DFT results

SrScPt2Ga2 (P-3m1); PBEsol; wavenumber of the lowest-lying optical phonon at the Brillouin zone centre (negative if imaginary) 63.68 1/cm
Ga1 In6 Sb7 (R3, rhombohedral); r2SCAN; wavenumber of the lowest-lying optical phonon at the Brillouin zone centre (negative if imaginary) 47.19 1/cm
La3 N3 P2 Zn2 (I4/mmm, tetragonal); MACE-MPA-0 (machine-learned potential); wavenumber of the lowest-lying optical phonon at the Brillouin zone centre (negative if imaginary) 57.57 1/cm
CoNi4Au3 (Cmmm); PET-OMat-S (machine-learned potential); wavenumber of the lowest-lying optical phonon at the Brillouin zone centre (negative if imaginary) 62.26 1/cm
Al2 B1 Ga2 P5 (R3m, rhombohedral); GFN1-xTB (tight binding); wavenumber of the lowest-lying optical phonon at the Brillouin zone centre (negative if imaginary) 52.97 1/cm
Mo1 N5 Ti4 (I4/mmm, tetragonal); PBEsol; wavenumber of the lowest-lying optical phonon at the Brillouin zone centre (negative if imaginary) -113.6 1/cm
As3 B2 Ga2 N1 (Amm2, orthorhombic); PBEsol; wavenumber of the lowest-lying optical phonon at the Brillouin zone centre (negative if imaginary) -525.9 1/cm
Ba2Mg6SnSi2 (Cm); SevenNet-l3i5 (machine-learned potential); wavenumber of the lowest-lying optical phonon at the Brillouin zone centre (negative if imaginary) 43.70 1/cm
In1 Si1 Ti2 (P4/mmm, tetragonal); PBEsol; wavenumber of the lowest-lying optical phonon at the Brillouin zone centre (negative if imaginary) 113.9 1/cm
As4 Bi1 In8 P2 Sb1 (I-42m, tetragonal); PET-OMat-S (machine-learned potential); wavenumber of the lowest-lying optical phonon at the Brillouin zone centre (negative if imaginary) 30.35 1/cm
Pb7 S1 Te6 (C2/m, monoclinic); SevenNet-0 (machine-learned potential); wavenumber of the lowest-lying optical phonon at the Brillouin zone centre (negative if imaginary) 18.31 1/cm
Hf3Cu (P4/mmm); PBEsol; wavenumber of the lowest-lying optical phonon at the Brillouin zone centre (negative if imaginary) 80.56 1/cm